Computed values

In5Au3Ag3Co [P3m1, trigonal] by HSEsol (remark: doubtful: the run may have ended in a false, metastable or unconverged electronic or spin state) → volume per atom 21 Å³ per atom
InSbP2O8 [C2/m, monoclinic] by DFT-PBEsol → volume per atom 15 Å³ per atom
InCuSeS [Cc, monoclinic], P1 chemical order, 67% hetero-pairs by DFT-r2SCAN → volume per atom 23 Å³ per atom
Ga2Zn4La [Cmmm, orthorhombic], under an applied pressure of 20 GPa by DFT-r2SCAN → volume per atom 15 Å³ per atom
NiCoMn6 [P-6m2, hexagonal] by v2-sregTM (remark: doubtful) → N(E) within ~0.2 eV of E_F 1.128 states/eV per atom, degree of spin polarisation around E_F 5.61 %, maximum local spin moment 0.686 Bohr magnetons
Ta4Co3Ni [Amm2] by DFT-r2SCAN → heat of formation -0.1 eV atom⁻¹
ZnTa2O6 (zinc tantalate) [C2, monoclinic], ε_biax = +2.4% in the (001) plane, all other strains zero by DFT-r2SCAN → m_e* 1.17 m0
AlSiO3 [P-31m, trigonal], -2% uniaxial deformation along [1-100] by DFT-PBEsol → m_e* 1.14 m0
SnRb2H5F [I4mm, tetragonal] by DFT-HSE06 (remark: doubtful: two programs disagree under PBEsol) → minimum first-shell distance around F 2.178 angstrom, longest F bond length in the first coordination shell 2.178 angstrom
Al2CuTi2 [I4mm, tetragonal], ε_biax = +2% in the (001) plane, all other strains zero by DFT-PBEsol → N(E) within ~0.2 eV of E_F 0.693 states/eV per atom, E_strain 9.423 meV/atom, mean in-plane stress σ_∥ (positive = tensile) 5.111 GPa
Zn2CdMgO4 [Pm, monoclinic], biaxially strained by +2% in the (010) plane by DFT-PBEsol → volume per atom 13 Å³ per atom
PbMg2SeTe2 [Cm], on the lattice of PbCd2SeTe2 by r2SCANh → theoretical electronic band gap 2.3 eV